Calculated properties

amorphous SiO2 surface with an OH density of 4.1 nm⁻², reaction [CHO2]* + Ru(tmm)(CO)3 → [CHO2]Ru(tmm)(CO)2* + CO (Ru(tmm)(CO)3 = tricarbonyl(trimethylenemethane)ruthenium) at a full inhibitor layer of HCOOH (bound by HCOOH + OH* → CHO2* + H2O; 4.1 per nm²), less one molecule per cell,, 1.45 nm² cell | HSE06-D3(BJ)//r²SCAN+rVV10 (remark: not checked against measurements; an unconfirmed saddle; one patch of a glass that a learned potential made; the slab has a lower form) | apparent activation energy relative to the separated reactants: 1.19 eV | barrier height measured from the adsorbed state: 1.78 eV
non-crystalline Si3N4 with 4.3 surface NH2 and 4.3 surface NH per square nanometer, reaction [C4H10O3Si]H* + Ru(EtCp)2 → [C4H10O3Si]Ru(EtCp)* + EtCpH (Ru(EtCp)2 = bis(ethylcyclopentadienyl)ruthenium) at a full inhibitor layer of butyltrihydroxysilane (bound by Si(nBu)(OH)3 + NH2* → SiC4H11O3* + NH3; 3.4 per nm²), 1.16 nm² cell | optB88-vdW//r²SCAN+rVV10 (remark: not checked against measurements; its edge-sharing tetrahedra may be unusually reactive; one patch of a glass that a learned potential made; the slab has a lower form) | apparent activation energy relative to the separated reactants: 1.81 eV | barrier height measured from the adsorbed state: 3.05 eV | ΔE, separated reactants → adsorbed products: 1.09 eV | net reaction energy with reactants and products at infinite separation: 1.90 eV
bare Ru(0001), reaction [C5H7O2]* + Ru(tmm)(CO)3 → [C5H7O2]Ru(tmm)(CO)2* + CO (Ru(tmm)(CO)3 = tricarbonyl(trimethylenemethane)ruthenium) at a full inhibitor layer of acetylacetone (enol) (bound by Hacac → C5H7O2* + ½ H2; 2.5 per nm²), 1.57 nm² cell | optB88-vdW//r²SCAN+rVV10 (remark: not checked against measurements) | apparent activation energy relative to the separated reactants: 0.85 eV | barrier height measured from the adsorbed state: 1.54 eV | ΔE, separated reactants → adsorbed products: 0.54 eV | net reaction energy with reactants and products at infinite separation: 0.79 eV
bare tungsten(110), reaction Mo(CO)6 → Mo(CO)5* + CO* at a full inhibitor layer of hexanethiol (bound by HexSH → C6H13S* + ½ H2; 6.1 per nm²), less one molecule per cell,, 1.48 nm² cell | optB88-vdW//r²SCAN+rVV10 (remark: not checked against measurements; a lower path may exist; the reference layer relaxed to a lower form; the top may be a constrained point on the way into the layer) | apparent activation energy relative to the separated reactants: 2.80 eV | ΔE‡ shift of the TS level by the inhibitor (inhibited − uninhibited, best site on each): 7.30 eV
amorphous Al2O3 surface with an OH density of 7.2 nm⁻², reaction acetone → acetone* (bound by its C and its O), 1.11 nm² cell | optB88-vdW//r²SCAN+rVV10 (remark: r2SCAN+rVV10 missed its lab check on barriers; a lower path may exist; one patch of a glass that a learned potential made; the slab has a lower form) | apparent activation energy relative to the separated reactants: -0.02 eV